DFT results

Compound	System	Functional	Remark	Result
the reaction C2H5* → CH3CH* + H* on Ru(0001)	-	harmonic transition-state theory on RPBE//rev-vdW-DF2	-	log₁₀ of the forward rate constant k_f (s⁻¹) at 200 °C 11.1; log₁₀ of the forward rate constant k_f (s⁻¹) at 300 °C 11.5; log₁₀ of the forward rate constant k_f (s⁻¹) at 400 °C 11.7; log10 k_b (s⁻¹ per site, unit coverages) at 300 °C 6.9
reaction Al(iPr-amd)I* → Al(iPr-amd)* + I* on Al/Ni-terminated NiAl(110)	iPr-amd: N,N'-diisopropylacetamidinate	harmonic transition-state theory on r2SCAN+rVV10//rev-vdW-DF2	the same calculation in rev-vdW-DF2 missed its lab check on barriers; a bond is so stretched that an adsorbate may be little more than its pieces	log₁₀ of the forward rate constant k_f (s⁻¹) at 200 °C 9.9; log₁₀ of the forward rate constant k_f (s⁻¹) at 300 °C 10.3; log₁₀ of the forward rate constant k_f (s⁻¹) at 400 °C 10.6
dissociation step *MoO(OH) → *MoO + *OH on the (321) facet of Mo	-	harmonic transition-state theory on rev-vdW-DF2	this method missed its lab check on barriers	log₁₀ of the forward rate constant k_f (s⁻¹) at 200 °C 6.9; log₁₀ of the forward rate constant k_f (s⁻¹) at 300 °C 7.9; log₁₀ of the forward rate constant k_f (s⁻¹) at 400 °C 8.7; log10 k_b (s⁻¹ per site, unit coverages) at 300 °C 3.6
breakdown of TiH(NH₂)F already adsorbed on N/Ti-terminated TiN(100) into TiHF* and NH₂*	-	harmonic transition-state theory on RPBE//rev-vdW-DF2	-	log₁₀ of the forward rate constant k_f (s⁻¹) at 200 °C -4.6; log₁₀ of the forward rate constant k_f (s⁻¹) at 300 °C -1.6; log₁₀ of the forward rate constant k_f (s⁻¹) at 400 °C 0.5; log10 k_b (s⁻¹ per site, unit coverages) at 300 °C 9.2
conversion of adsorbed Rh(acac)3 and adsorbed atomic oxygen into adsorbed Rh(CH₃C(O)CHC(CH₂)O)(acac)2 and adsorbed OH on Rh(211)	acac: acetylacetonate	harmonic transition-state theory on optB88-vdW//rev-vdW-DF2	the same calculation in rev-vdW-DF2 missed its lab check on barriers	log10 of the forward rate coefficient in s⁻¹ per surface site at 200 °C, for unit coverages of the reactants 0.2; log10 of the forward rate coefficient in s⁻¹ per surface site at 300 °C, for unit coverages of the reactants 2.2; log10 of the forward rate coefficient in s⁻¹ per surface site at 400 °C, for unit coverages of the reactants 3.6; log10 k_b (s⁻¹ per site, unit coverages) at 300 °C -13.4
bond scission of adsorbed N(CH₃)₂ that gives CH₃NCH₂* and H* on copper (111)	-	harmonic transition-state theory on RPBE//rev-vdW-DF2	-	log₁₀ of the forward rate constant k_f (s⁻¹) at 200 °C 4.4; log₁₀ of the forward rate constant k_f (s⁻¹) at 300 °C 6.0; log₁₀ of the forward rate constant k_f (s⁻¹) at 400 °C 7.2; log10 k_b (s⁻¹ per site, unit coverages) at 300 °C 4.5
CH₃CH(CH₂)CH₃* → CH₃C(CH₂)CH₃* + H* on the Al-terminated RuAl(100) surface	-	harmonic transition-state theory on optB88-vdW//rev-vdW-DF2	the same calculation in rev-vdW-DF2 missed its lab check on barriers	log₁₀ of the forward rate constant k_f (s⁻¹) at 200 °C 4.3; log₁₀ of the forward rate constant k_f (s⁻¹) at 300 °C 5.9; log₁₀ of the forward rate constant k_f (s⁻¹) at 400 °C 6.9; log10 k_b (s⁻¹ per site, unit coverages) at 300 °C 8.4
reaction TaCp(CO)4* → Ta(cyclo[CCHCHCHCH])(CO)4* + H* on Si-terminated TaSi2(10-12)	-	harmonic transition-state theory on RPBE//rev-vdW-DF2	the surface itself rearranges; the reactant is unbound in this method, so this means little	log₁₀ of the forward rate constant k_f (s⁻¹) at 200 °C 3.2; log₁₀ of the forward rate constant k_f (s⁻¹) at 300 °C 4.9; log₁₀ of the forward rate constant k_f (s⁻¹) at 400 °C 6.2